First-principles data

When a neutral Nb vacancy (site 1 of 2) in Nb3MoN4 in P-6m2 (32-atom cell, from the pure elements) is calculated with r²SCAN+SOC, the formation energy is 2.34 eV. We ran PET-OMat-S (machine-learned potential) on the AsSe₃Ti₃ (0001) surface in P6₃/m (7.0 Å thick film) and found that its surface energy is 0.80 J/m2. When a neutral vacant P site in InO₄P in I-4 (supercell of 30 atoms) is calculated with DFT-r2SCAN (remark: doubtful: two programs disagree under PBEsol), the net spin moment of the cell is 1 μB. When the (100) surface of CaPdPtGe2 in I-4m2 (4.3 Å film) is calculated with r²SCAN+SOC, the surface energy is 0.96 J/m2.